Compound  Space group  Functional  Result
NiAu₂CuSn₄  C2/m  PBEsol+DMFT  largest lasting moment of a d shell in the paramagnet 0.035 μB; largest instantaneous moment of a d shell 0.947 μB; mass enhancement of the quasiparticles 1.056
sodium antimonite  C2/c  DFT-PBEsol  mean distance from the O site to its 6 nearest neighbours 2.426 Å